| Crystal | Case | Theory | Remark | log10 of the site-normalized net reaction rate in s⁻¹ at 150 °C, with competing channels neglected | log10 of the site-normalized net reaction rate in s⁻¹ at 250 °C, with competing channels neglected | log10 of the site-normalized net reaction rate in s⁻¹ at 350 °C, with competing channels neglected | log10 of the site-normalized net reaction rate in s⁻¹ at 450 °C, with competing channels neglected |
|---|---|---|---|---|---|---|---|
| pristine TiN(100) | reaction Ru(dmbd)(CO)3 → Ru(CO)3* + dmbd* (Ru(dmbd)(CO)3 = tricarbonyl(2,3-dimethylbutadiene)ruthenium), 1.16 nm² supercell, gas pressure 10 Pa | transition-state theory on optB88-vdW//r2SCAN+rVV10 | r2SCAN+rVV10 missed its lab check on sticking probabilities; crowded by its periodic images; from a constrained structure, not a true saddle; with estimated vibrations | 4.2 | 4.1 | 3.7 | 2.6 |